{"compound": "MnIr3", "space_group": "P-6m2", "system": "(11-20) surface, 6.7 Å film", "method": "LDA", "remark": "doubtful: it includes the strain energy of another functional's geometry", "γ_surf [J/m^2]": 4.10}
{"compound": "trigonal LaLuO₃(112̄0) slab", "space_group": "P3m1", "system": "t_film = 3.7 Å", "measured": "bulk LaLuO3 (perovskite, Pnma): optical gap = 5.6 eV", "method": "HSE06", "calculated minimum direct band gap [eV]": 4.180}
{"compound": "cubic MgY₂Ag", "space_group": "Fm3̄m", "system": "substitutional Cu impurity at the Ag site, 1 in every 8 substituted", "method": "HISS", "DOS within ~0.4 eV of EF [states/eV per atom]": 0.652}
{"compound": "monoclinic Co₅In₂Ni", "space_group": "Cm", "method": "PBEsol+DMFT", "maximum dynamically screened moment of a d shell in the paramagnetic state [Bohr magnetons]": 1.177, "max. instantaneous d moment [Bohr magnetons]": 1.741, "quasiparticle mass renormalisation": 2.689}
{"compound": "VW5Mo6", "space_group": "Immm", "method": "PBEsol", "lowest zone-center optical phonon frequency (negative if imaginary) [cm⁻¹]": 121.8}
{"compound": "monoclinic Nb₅VCr₂", "space_group": "C2", "method": "PET-OMat-S (machine-learned potential)", "enthalpy of formation [eV atom⁻¹]": 0.09}
{"compound": "CdHgS2", "space_group": "P-4m2", "system": "(100) surface, 18.6 Å film", "method": "r2SCAN", "VBM depth below vacuum [eV]": 5.96}
{"compound": "WMo3Se4Te4", "space_group": "Pmm2", "system": "neutral Se vacancy (next to 3 Mo), 24-atom cell", "method": "rev-vdW-DF2", "calculated energy separation between the highest filled and lowest empty states [eV]": 0.160}